Calculated properties

At the r²SCAN0 level, a neutral O vacancy (V_O) (next to 1 Nb and 2 Zr) in ZrNbNO3 (P2_1) (cell size N_atoms = 24) shows a calculated widest gap near the Fermi level of 2.542 eV and a calculated gap between filled and empty levels of 1.824 eV.
According to r2SCAN, the TiTa2(110) surface (I4/mmm) (film 7.0 angstroms in thickness) has a density of states within about 0.2 eV of the Fermi level of 1.570 states/eV per atom.
According to PBEsol, Sn3Si8C3 (Cm) has a density of states within about 0.4 eV of the Fermi level of 0.206 states/eV per atom.
At the r²SCAN+rVV10 level, a Sn substitutional on Co (Sn_Co) in L12 CoPt3 (on 1 of 8 sublattice sites) shows a density of states within about 0.4 eV of the Fermi level of 0.782 states/eV per atom, a spin polarisation near the Fermi level of -15.21 %, a net spin moment of the cell of 21.03 μB and a largest spin moment on one atom of 2.288 μB.
At the WC level, the PdZn3(111) surface (Pm-3m) (film 4.4 angstroms in thickness) (remark: doubtful) shows a density of states within about 0.2 eV of the Fermi level of 0.436 states/eV per atom.
At the PBEsol level, MgIrRhAl (F-43m) shows a formation energy of -0.7 eV per atom.
According to HISS, Hf6HgBi2 (P-62m) has a density of states within about 0.4 eV of the Fermi level of 0.402 states/eV per atom.
According to PET-OMat-S (machine-learned potential), Al2Mo4W (R3m) has a transverse speed of sound in a polycrystal of 2.818 km/s and an elastic Debye temperature of 375.9 K.
According to PET-OMat-S (machine-learned potential), BaBiCuS3 (Cmcm) has a formation energy of -0.9 eV per atom.
At the r2SCAN level, Ca6Zn5Sn (Immm) shows a volume of 25 Å³ per atom.
According to HISS, the La2NSeF(110) surface (C2/m) (film 11.4 angstroms in thickness) (remark: doubtful: it includes the strain energy of another functional's geometry) has a surface energy of 0.9 J/m².
At the r2SCAN level, a Bi substitutional on Ta (Bi_Ta) in a sheet of TaTe2 (on 1 of 12 sublattice sites) shows a work function of 5.1 eV.